An O atom (bonded to 1 Al at 1.75 Å and 1 Zr at 1.94 Å with an angle of 177°; 1.5 Å from the defect's centre; 0.4 Å into the amorphous Al2O3 from the interface) at an O vacancy (charge +2; 0.5 Å into the amorphous Al2O3 from the interface) in a stack of all-amorphous ZrO2-on-Al2O3 stack was studied in r2SCAN ΔSCF on HSE06 geometries (remark: atoms' shifts narrowly missed their lab check; one small model of the interface; includes a wider rearrangement of the stack; includes this model's interface dipole; not converged with the cell's size), where its core-level O 1s binding-energy shift (relative to the mean line inside the amorphous ZrO2 without the defect) equals 0.55 eV. Within LAK ΔSCF on r2SCAN geometries, an O atom (of a hydroxyl; neighbours Ga at 1.96 Å (which has 4 O), Zn at 2.07 Å (4 O), Ga at 2.09 Å (4 O); H at 0.980 Å; 0.98 Å from the defect) at interstitial H (charge -1; as a hydroxyl; nearest metals Ga at 2.3 Å, Ga at 2.6 Å, Zn at 2.6 Å, Ga at 2.7 Å and In at 2.9 Å) in amorphous oxide with a metal composition of In:Ga:Zn = 3:2:1 (remark: a learned potential made the glass; it may ionize in a larger cell; metals trap two of the electrons, and in HSE06 such forms are almost never as stable as charge +1; without the cell's charged background, about 0.2 eV higher per unit of positive charge) is found to have a core-level O 1s binding-energy shift (relative to its element's mean in the defect-free film) of 2.50 eV. Within r2SCAN ΔSCF on r2SCAN+rVV10 geometries, an O atom (in C9H21O3Ti; bonded to C and Ti; one of 3 alike) of the adsorbed product of the step O-H* + Ti(OiPr)4 → O-Ti(OiPr)3* + iPrOH on (2×1)-reconstructed Ge(100) surface with one Ge–OH and one Ge–H per dimer, all Ge–OH on the same side of the row (coverage 0.78 per nm²) (remark: not checked against measurements; the product may have lower forms) is found to have a core-level O 1s binding-energy shift (relative to O bonded to C and Ti in gaseous Ti(OiPr)4) of -0.48 eV, an initial-state part of the O 1s shift (relative to O bonded to C and Ti in gaseous Ti(OiPr)4) of 0.78 eV and a final-state (screening) part of the O 1s shift (relative to O bonded to C and Ti in gaseous Ti(OiPr)4) of -1.26 eV. The complex formed by a Be-on-Ga substitution and a S-on-O substitution (Be(Ga)–S(O)) in β-gallium sesquioxide (charge +3, on the O site with 4 Ga at 1.87 to 2.07 Å and the Ga site with 6 O at 1.94 to 2.07 Å, atom: O with 1 S at 1.59 Å and 1 Ga at 1.92 Å, 1.6 Å from the defect) was studied in r2SCAN ΔSCF (remark: such values missed their lab check), where its core-level O 1s binding-energy shift (relative to the same site in the perfect crystal) equals 2.94 eV, its core-level O 1s binding-energy shift (relative to the mean over O's sites in the perfect crystal) equals 2.72 eV, its initial-state part of the O 1s shift (relative to the same site in the perfect crystal) equals 2.87 eV and its final-state (screening) part of the O 1s shift (relative to the same site in the perfect crystal) equals 0.07 eV. An O atom (bonded to 1 O at 1.44 Å and 3 Hf at 2.30 to 2.32 Å; 1.4 Å from the defect's centre; 3.2 Å into the amorphous HfO2 from the interface) at an O dangling bond (backed by one Hf) (charge +1; 2.5 Å into the amorphous HfO2 from the interface) in a stack of amorphous HfO2 on monolayer WS2 was studied in HSE06 ΔSCF on HSE06+D3(BJ) geometries (remark: atoms' shifts narrowly missed their lab check; one small model of the interface; atoms move off their sites), where its core-level O 1s binding-energy shift (relative to the mean line inside the amorphous HfO2 without the defect) equals 2.80 eV. Within r2SCAN ΔSCF on HSE06 geometries, an O atom (bonded to 1 O at 1.45 Å and 2 Hf at 2.05 to 2.23 Å; bonded to the added O; 0.9 Å into the amorphous HfO2 from the interface) at interstitial O (charge 0; 1.0 Å into the amorphous HfO2 from the interface) in a stack of all-amorphous HfO2-on-In3GaZn2O8 stack (remark: atoms' shifts narrowly missed their lab check; one small model of the interface) is found to have a core-level O 1s binding-energy shift (relative to the same atom without the defect) of 2.42 eV. Within HSE06 ΔSCF, an O atom (bonded to 1 H at 0.96 Å, 1 Ga at 1.86 Å and 1 Zn at 2.02 Å; bonded to the added H; 0.4 Å into the amorphous InGa3Zn2O8 from the interface) at Si on Ga's site with added H (charge +2; 1.8 Å into the amorphous InGa3Zn2O8 from the interface) in a stack of amorphous HfO2 on amorphous InGa3Zn2O8 (remark: atoms' shifts narrowly missed their lab check; one small model of the interface; includes a wider rearrangement of the stack) is found to have a core-level O 1s binding-energy shift (relative to the same atom without the defect) of 2.88 eV. An O atom (in C2CoNO3; bonded to C; O-C 1.14 Å) of reacted Co(CO)3(NO) (split into C2CoNO3 (on Ir) and CO (on Ir)) on adsorbate-free Ir (111) facet (coverage 0.98 per nm²) was studied in r2SCAN ΔSCF on r2SCAN+rVV10 geometries (remark: not checked against measurements; other products may be lower; a charge-transfer final state, so the main line may lie higher), where its core-level O 1s binding-energy shift (relative to O bonded to C in gaseous Co(CO)3(NO), after adding the adsorbate-free surface's work function) equals -2.35 eV and its final-state (screening) part of the O 1s shift (relative to O bonded to C in gaseous Co(CO)3(NO), after adding the adsorbate-free surface's work function) equals -2.53 eV. Within LAK ΔSCF on r2SCAN geometries, an O atom (neighbours Ga at 1.86 Å (which has 4 O), Ga at 1.87 Å (4 O), Ga at 1.89 Å (4 O)) in a-InGaO (In:Ga = 1:5) (defect-free, quenched sample 5) (remark: not checked against measurements; a learned potential made the glass) is found to have a core-level O 1s binding-energy shift (relative to its element's mean in the defect-free film) of 0.60 eV. Within HSE06 ΔSCF on r2SCAN geometries, an O atom (neighbours In at 2.00 Å (which has 4 O), In at 2.13 Å (6 O), In at 2.14 Å (6 O); 2.74 Å from the defect) at an O vacancy (charge +2; the missing O was bonded to 4 In; nearest metals In at 2.3 Å, In at 2.5 Å, In at 2.5 Å, In at 2.7 Å and In at 3.7 Å) in non-crystalline In2O3 (remark: not checked against measurements; a learned potential made the glass; without the cell's charged background, about 0.2 eV higher per unit of positive charge) is found to have a core-level O 1s binding-energy shift (relative to its element's mean in the defect-free film) of 0.31 eV. An O atom (neighbours Ga at 1.82 Å (which has 4 O), Zn at 1.93 Å (4 O), Zn at 2.10 Å (5 O); 2.74 Å from the defect) at interstitial H (charge -1; as H on metal; nearest metals Zn at 1.6 Å, Zn at 1.7 Å, Zn at 2.9 Å, Zn at 3.1 Å and Ga at 3.2 Å) in a-GaZnO (Ga:Zn = 1:2) was studied in LAK ΔSCF on r2SCAN geometries (remark: not checked against measurements; a learned potential made the glass; usually not the lowest form at this charge; without the cell's charged background, about 0.2 eV higher per unit of positive charge), where its core-level O 1s binding-energy shift (relative to its element's mean in the defect-free film) equals -0.86 eV. Within r2SCAN ΔSCF on HSE06 geometries, an O atom (bonded to 1 S at 1.51 Å and 2 Hf at 2.27 to 2.35 Å; bonded to the added S; 1.5 Å into the amorphous HfO2 from the interface) at an O vacancy with added S (charge +6; 2.2 Å into the amorphous HfO2 from the interface) in a stack of all-amorphous HfO2-on-In2O3 stack (remark: atoms' shifts narrowly missed their lab check; one small model of the interface; includes a wider rearrangement of the stack; includes this model's interface dipole) is found to have a core-level O 1s binding-energy shift (relative to the mean line inside the amorphous In2O3 without the defect) of 3.43 eV.